Cs₃La₃Si₂I₄ (Cc, No. 9), +0.5% biaxial strain in the (001) plane; PBE; longest center-to-vertex distance in the I coordination polyhedron 3.833 Å; lattice strain perpendicular to the (001) planes -0.435 %
Li₂TaNbO₆ (lithium tantalum niobium oxide) (R3, No. 146), +1% uniaxial strain along [0001]; PBE; mh* (harmonic average over directions) 1.843 m0; total energy per atom referenced to zero strain 0.598 meV per atom; applied uniaxial stress (σ > 0 for tension) 1.994 GPa